First-principles data

1. monoclinic RbCsH2Te2 in #6, 1 + 1 superlattice: HSE06 reciprocal of the direction-averaged inverse hole effective mass 0.817 m_e
2. cubic Co2Al in #227: HSE06 (remark: doubtful: it includes the strain energy of another functional's geometry) formation enthalpy -0.22 eV atom⁻¹